Calculated properties

At the HSE06 + spin-orbit coupling level, VAg3SeS3 (R3m, No. 160) (remark: The electrons are so heavy that they may hop rather than move in bands, which the calculation assumes) shows an intrinsic carrier density at 900 K of 2.4e+16 cm^-3. According to HSE06 + spin-orbit coupling, negative charge carriers (e⁻) in SnPtTe (Pca21, No. 29) has a peak relaxation-time-normalized power factor at 300 K of 6.3 ×10¹⁰ W/(m K² s), a peak relaxation-time-normalized power factor at 600 K of 23 ×10¹⁰ W/(m K² s) and a peak relaxation-time-normalized power factor at 900 K of 47 ×10¹⁰ W/(m K² s). At the r²SCAN level, wurtzite AlN (P63mc) shows a largest component of the Pockels tensor of 2.39 pm/V, a maximum n³r of 21.6 pm/V and a highest n³r normalized by the relative permittivity in the field direction of 2.37 pm/V. At the r²SCAN level, BeNaAs (P63/mmc, No. 194) (evaluated at temperature T = 300 K) shows a phonon frequency below which 50% of the heat is carried for a grain size of 100 nm of 115 cm-1 and a phonon frequency below which 90% of the heat is carried for a grain size of 100 nm of 349 cm-1. At the r²SCAN level, Nb3S2 (I4/mmm) shows a phonon cutoff energy of 42 meV. At the r2SCAN + spin-orbit coupling level, hole-type charge carriers in PtSe4 (P21/c, No. 14) (remark: The undoped crystal's own electrons and holes change the coefficient by 10 μV/K or more up to 10²¹ per cm³ at 300 K, up to 10²¹ at 600 K and up to 10²¹ at 900 K, and the second set's often at heavier doping and lower temperature too. Those values, of which some even have their sign reversed, hang on the overlap, and on giving electrons and holes the same relaxation time. r2SCAN can close a real gap. HSE06 gives these bands no gap) shows a Seebeck coefficient (1e+18 cm⁻³ doping, 600 K) of -15 μV K⁻¹, a Seebeck coefficient (1e+19 cm⁻³ doping, 600 K) of -15 μV K⁻¹, a Seebeck coefficient (1e+20 cm⁻³ doping, 600 K) of -12 μV K⁻¹ and a Seebeck coefficient (1e+21 cm⁻³ doping, 600 K) of 19 μV K⁻¹. According to r²SCAN, Cu2Ba2TeSF2 (P4mm, No. 99) has an orientationally averaged clamped-ion permittivity of 5.59. According to r²SCAN, Pt3Ge2 (Cmcm, No. 63) has a percent a-axis strain at 1% volumetric strain of 0.61, a relative change in lattice constant b (%) for a volume expansion of 1% of 0.31 and a Δc/c0 in percent at a ΔV/V0 of 1% of 0.08. At the r2SCAN + spin-orbit coupling level, hole-type charge carriers in BiZnBa2As (P21/m, No. 11) (remark: The undoped crystal's own electrons and holes change the coefficient by 10 μV/K or more up to 10¹⁸ per cm³ at 600 K and up to 10¹⁹ at 900 K, and the second set's often at heavier doping and lower temperature too. Those values hang on the gap, and on giving electrons and holes the same relaxation time. r2SCAN usually makes a gap too narrow. HSE06 gives these bands a gap of 0.57 eV) shows a Seebeck coefficient (1e+18 cm⁻³ doping, 900 K) of 100 μV K⁻¹, a Seebeck coefficient (1e+19 cm⁻³ doping, 900 K) of 186 μV K⁻¹ and a Seebeck coefficient (1e+20 cm⁻³ doping, 900 K) of 139 μV K⁻¹. According to r2SCAN + spin-orbit coupling, Sb2SeS2 (R-3m) (remark: The undoped crystal's own electrons and holes change the coefficient by 10 μV/K or more up to 10¹⁸ per cm³ at 600 K and up to 10¹⁹ at 900 K, and the second set's often at heavier doping and lower temperature too. Those values, of which some even have their sign reversed, hang on the gap, and on giving electrons and holes the same relaxation time. r2SCAN usually makes a gap too narrow. HSE06 gives these bands a gap of 0.76 eV) has an undoped Seebeck coefficient at 300 K of -342 μV K⁻¹, an undoped Seebeck coefficient at 600 K of -119 μV K⁻¹ and an undoped Seebeck coefficient at 900 K of -60 μV K⁻¹. According to r²SCAN, Ru2B3 (P63/mmc, No. 194) has a √⟨u²⟩ per Cartesian component for Ru at 298 K of 0.044 Å and a √⟨u²⟩ per Cartesian component for B at 298 K of 0.062 Å. According to r²SCAN, Bi2O6Se (Ccce, No. 68) has an rms displacement of O along the a axis at 298 K of 0.108 Å, an O rms displacement from equilibrium along b, ⟨u_b²⟩^(1/2), at 298 K of 0.103 Å and a u_rms,∥c(O, 298 K) of 0.105 Å.